First-principles data

compound & space group & case & method & remark & result \\
\hline
fluorine substituting for oxygen in amorphous gallium zinc oxide with Ga:Zn = 1:1 & - & averaged across sites, EF at the CBM, relative to half the F2 and half the O2 energies & HSE06 (relaxed in HSE06) & a learned potential made the glass; not checked against measurements; some of its traps are shallow in r2SCAN, and may ionise in a larger cell & formation energy (charge -1) 0.35 eV \\
gas-phase protolysis Cu(P(CH3)3)(acac) + HI → Cu(P(CH3)3)I + Hacac & - & Hacac: acetylacetone (enol), acac: acetylacetonate & r2SCAN-D4//ωB97X-D3(BJ) & the same calculation in ωB97M-V missed its lab check on transition metals' reaction enthalpies & reaction enthalpy at 298 K -64.2 kJ/mol \\
gas-phase abstraction WH2Cp2 + F → WHCp2 + HF & - & - & transition-state theory with Eckart tunneling on PBE0-D3(BJ)//ωB97X-D3(BJ) & not checked against measurements; in ωB97M-V at 300 °C it's limited by collisions, so only an upper bound; overstated, as the saddle lies below the reactants; strong spin-orbit coupling is left out & log10 of the rate constant in cm³ molecule⁻¹ s⁻¹ (100 °C, high-pressure limit) -9.3; log10 of the rate constant in cm³ molecule⁻¹ s⁻¹ (200 °C, high-pressure limit) -9.2; log10 of the rate constant in cm³ molecule⁻¹ s⁻¹ (300 °C, high-pressure limit) -9.2; log10 of the rate constant in cm³ molecule⁻¹ s⁻¹ (400 °C, high-pressure limit) -9.2 \\
O dangling bond backed by one Hf near the amorphous HfO2/monolayer MoS2 interface & - & 1.4 Å into the amorphous HfO2 from interface 1, total charge 0, reaction: O-H + H′2 → O-H′ + HH′ & HSE06+D3(BJ) & one path at one site in one model; more than one step, with one saddle converged; not checked against measurements & forward barrier 1.18 eV; reverse barrier 1.18 eV \\
dissociation of adsorbed N2H4 into adsorbed NH2NH and H on N(CH3)2-precovered Mo(110) (2.7 N(CH3)2 per nm²) & - & slab cell with a surface area of 1.12 nm² & harmonic transition-state theory on RPBE//rev-vdW-DF2 & any barrier to entering the layer is left out & log10 of the reaction probability per collision from the gas (300 °C, if the layer doesn't block it) -4.4 \\
diamond cubic Si & Fd-3m & Bi on Si's site next to Se on Si's site, charge 0, spin 1/2, about C3v symmetry, nucleus: Si with 3 Si at 2.33 to 2.34 Å and 1 Se at 2.44 Å, with the most spin, mean of 3 alike & DD-PBE0 on HSE06 geometries & probably depends on the cell's size & net spin on the atom (in its Voronoi cell) 0.099 electrons \\
In2O3 with an amorphous structure & - & O atom (bonded to 3 In at 2.09 to 2.21 Å), pristine structure from quench run 5 & r2SCAN with semicore states & such values missed their lab check; a learned potential made the glass & quadrupole coupling C_Q of ¹⁷O 3.50 MHz \\
4H-SiC(0001) with a single hydrogen atom chemisorbed on each first-layer Si atom & - & etch step (*C)3Si• + PF5(g) → (*C)3SiF + PF4(g) (the dangling bond taking F from PF5), A_cell = 0.98 nm² & HSE06-D3(BJ)//r2SCAN+rVV10 & on the hexagonally stacked one of this polytype's two terraces & lowest unoccupied level of the slab (after the step, with any gaseous product gone, relative to vacuum) -3.29 eV \\